formula; space group; case; method; remark; result
amorphous In-Ga-O with In:Ga = 1:1; -; "O atom (bonded to 2 In and 1 Ga; 2.69 Å from the defect) at an O vacancy holding one H (charge -1; as H on metal; the missing O was bonded to 2 In and 2 Ga; nearest metals Ga at 1.9 Å, In at 2.1 Å, In at 2.2 Å, Ga at 2.3 Å and Ga at 3.6 Å)"; r2SCAN; "not checked against measurements; a learned potential made the glass; metals trap two of the electrons, and in HSE06 such forms are almost never as stable as charge +1; without the cell's charged background, about 0.2 eV higher per unit of positive charge; with the core hole its sign may differ"; "O 1s binding energy shift in the initial-state approximation, relative to the O mean in the pristine film -0.29 eV; initial-state contribution to the O 1s binding energy shift, referenced to the same atom with no defect present 0.01 eV"
Ge; -; complex of substitutional phosphorus and substitutional antimony, net spin moment: 1 μB for charge +1, 0 μB for charge 0; HISS; "one charge is never the lowest (negative U); it has rearranged away from the named sites; the pair isn't bound at some charges; one vibration describes it poorly; such values missed their lab check"; "SHR in charge state +1, from the geometry of charge state 0 41; effective mode energy in charge state +1, one-dimensional +1/0 configuration coordinate 19 meV; effective mode energy in charge state 0, one-dimensional +1/0 configuration coordinate 19 meV"
indium aluminum phosphide InAlP2; P-4m2, tetragonal; substitutional titanium impurity at the indium site; DD-RSH-CAM; this method missed its lab check on levels; "E_ZPL (hole capture, initial charge -1) 1.82 eV; reorganization energy for hole capture by the q = -1 defect 0.16 eV; average phonon energy ⟨ħω⟩ for hole trapping at a defect of charge -1 40 meV; lower bound on the Huang–Rhys factor S for hole capture in charge state -1 4.0; classical activation energy for non-radiative capture of a hole by the defect with charge -1 4.23 eV; PL peak position for radiative hole capture by the -1 charge state 1.65 eV"
amorphous SiOₓ with x = 1.75 (modelled as Si40O70); -; reaction Si-O + H2 → Si-H + H-O of one molecule with one Si-O bond, at one 1.65 Å bond picked for a low transition state, with the attacked Si bonded to 3 O and 1 Si, and the leaving O to 2 Si at an angle of 135° to the bond; PBE0-D3(BJ) on r2SCAN+rVV10 geometries; "barely checked against measurements; the glass is a bond-switching model; probably about 0.2 eV too low, to judge by coupled cluster on molecules"; "reaction barrier measured from the free molecule and the empty glass 1.86 eV; activation energy relative to the molecule's lowest-energy state next to the bond 1.99 eV"
a regular Hf-O bond near the interface of amorphous HfO2 on amorphous SiO2 (model 2); -; 0.9 Å into the amorphous HfO2 from interface 1, total charge 0, reaction: among the atoms of Hf-O + H2, a step that breaks Hf-O and H-H and forms Hf-O, Hf-H, Hf-O and O-H; r2SCAN; "one path at one site in one model; may include a change elsewhere in the stack; the end differs between HSE06 and r2SCAN; not checked against measurements"; final-state energy, EFS, with the bare neutral site and H2 in the gas phase as the energy zero 1.71 eV
gallium aluminum phosphide Ga3AlP4; P-43m, cubic; substitutional gold impurity at the aluminum site, atomically ordered alloy; HSE06; -; luminescence band width at 300 K for capture of a hole by the defect with charge -2 0.25 eV
amorphous In-Ga-Zn oxide (In:Ga:Zn = 1:3:2); -; "O vacancy holding one H (charge 0; as H on metal; the missing O was bonded to 1 In and 2 Ga; nearest metals Ga at 1.7 Å, In at 2.2 Å, Ga at 2.8 Å, Ga at 2.8 Å and Ga at 3.3 Å)"; LAK on r2SCAN geometries; "not checked against measurements; a learned potential made the glass; this form is never the stable one in HSE06"; "rms width of the whole ESR spectrum from In, Ga and H hyperfine coupling 144.8 mT; RMS field spread σB of the whole In, Ga and H EPR hyperfine pattern about its center of gravity (largest single-nucleus contribution excluded) 7.2 mT; normalized participation ratio of the spin density (~170-atom cell) 0.026"
bare TiN (100) substrate; -; "N atom (in C4H10N; bonded to H and C, and to Ti of the surface) of the adsorbed product of the step SiH2(NHtBu)2 → SiH2(NHtBu)* + NHtBu*, surface coverage 0.86 nm⁻²"; r2SCAN ΔSCF on r2SCAN+rVV10 geometries; "its lab check passed, but had no case like this; the program warned about the relaxation's electronic state; the product may have lower forms"; initial-state contribution to the N 1s core-level shift relative to the substrate peak -0.59 eV
gaseous SnH3(OMe); -; name: trihydrido(methoxo)tin; binary-encounter-Bethe (BEB) theory on G0W0 levels//ωB97X-D3(BJ); not checked against measurements; "total cross section for ionization by electron impact at 12 eV 0.263 Å²; total cross section for ionization by electron impact at 15 eV 1.43 Å²; total cross section for ionization by electron impact at 20 eV 3.85 Å²; total cross section for ionization by electron impact at 30 eV 7.14 Å²; total cross section for ionization by electron impact at 50 eV 9.60 Å²; total cross section for ionization by electron impact at 70 eV 10.0 Å²"
amorphous In-Zn-O with In:Zn = 2:1; -; "O atom (bonded to 3 In and 1 Zn; 3.76 Å from the defect) at an O vacancy (charge +2; the missing O was bonded to 3 In and 1 Zn; nearest metals Zn at 2.0 Å, In at 2.4 Å, In at 2.5 Å, In at 2.6 Å and In at 3.3 Å)"; r2SCAN; "such values missed their lab check; a learned potential made the glass"; "¹⁷O NMR quadrupolar coupling parameter C_Q -1.71 MHz; electric-field-gradient (EFG) asymmetry η 0.64"
vacant N site near the boundary between HfO2 and GaN(0001); -; 1.5 Å deep in GaN, interface 1, Ga-face (0001) GaN/HfO2; r2SCAN; "one site in one model; a metastable level in HSE06; the same calculation in HSE06 missed its lab check"; thermodynamic charge-state transition energy (0/-1) from the valence band top of GaN 2.07 eV
reaction ScCp2Cl* → ScCpCl* + (Cp)* on Sc/Si-terminated ScSi(010) (axes c < a < b); -; -; harmonic transition-state theory on r2SCAN+rVV10//rev-vdW-DF2; "the same calculation in rev-vdW-DF2 missed its lab check on barriers; DFT didn't follow the whole path"; "decadic logarithm of the forward rate coefficient in s⁻¹ at 200 °C 9.7; decadic logarithm of the forward rate coefficient in s⁻¹ at 300 °C 10.3; decadic logarithm of the forward rate coefficient in s⁻¹ at 400 °C 10.8; log10 of the backward rate constant in site⁻¹ s⁻¹ at 300 °C and unit coverages 9.1; log10 of the reaction probability per incident gas molecule at 300 °C 0.0"
substitutional Co on Si sites at the (114)[1-10] symmetric tilt grain boundary of C11b-WSi2; -; solute on the Si site 2.6 Å away from the interface plane, boundary area of 0.82 nm² per solute atom; r2SCAN; "not checked against measurements; may not be fully relaxed"; bulk-to-segregation-site energy difference for the solute, substitutional in bulk WSi2 as reference (negative = exothermic segregation) -0.73 eV
zinc blende Al0.67Sc0.33N with C on 2.08% of the anion sites and O on 2.08% of the anion sites; -; σ = 0, single SQS configuration, Al32Sc16CN46O; HSE06 on r2SCAN+rVV10 geometries; this method missed its lab check; calculated band gap (counting any defect levels) 3.24 eV
Co; P63/mmc, hexagonal; unsupported nanowire of diameter 1.52 nm with its axis along [2-1-10], made, 43-atom repeat unit; PBEsol; not checked against measurements; "energy per atom relative to the bulk crystal at 0 K 0.489 eV atom⁻¹; energy relative to bulk, normalised to the nominal surface area (T = 0 K) 2.88 J/m²"
amorphous-phase GeSe2; -; reaction Ge-Se + HCl → Ge-Cl + H-Se of one molecule with one Ge-Se bond, for one representative 2.38 Å Ge–Se bond, attacked Ge coordinated by 4 Se, leaving Se by 2 Ge, Ge–Se–Ge angle 80°; rev-vdW-DF2 on r2SCAN+rVV10 geometries; "barely checked against measurements; a learned potential made the glass; probably about 0.2 eV too low, to judge by coupled cluster on molecules; the highest of 2 saddles"; "reaction barrier measured from the free molecule and the empty glass 0.62 eV; activation energy relative to the molecule's lowest-energy state next to the bond 1.06 eV"